Simulation summary

formula; symmetry; system; theory; remark; electron effective mass [m0]
tungsten ditelluride; -; isolated sheet, -1.5% biaxial strain in its plane; SCAN; doubtful; 0.44
Mg2SnSe3; Immm; -; DFT-PBEsol; -; 0.31
Si3Ge3N8; P-6; -; r²SCAN+rVV10; -; 0.36
tantalum pentoxide; #25; +3.6% biaxial strain in the (001) plane, other dimensions held; DFT-PBEsol; -; 0.55
copper(I) bromide; -; isolated sheet, on the lattice of CuI; LDA (VWN); -; 0.42
ScCu2InO4; #164; -; DFT-PBE; -; 0.48
2H-tungsten diselenide; #194; +2% uniaxial strain along [1-100], other dimensions held; GFN1-xTB (tight binding); doubtful; 0.65
Pb3SnO4; #6; -1% biaxial strain in the (001) plane; rev-vdW-DF2; doubtful: the k-points may have missed a band edge, or a crossing of bands; 0.48